{"formula": "MoRe2S3Se2Te", "sg": "Cm, No. 8", "xc": "r2SCAN+D3(BJ)", "remark": "doubtful: the cell and its end members may not have kept one structure", "mixing enthalpy with respect to Cm Mo3S3Se2Te and Cm Re3S3Se2Te [meV per atom]": -8.069}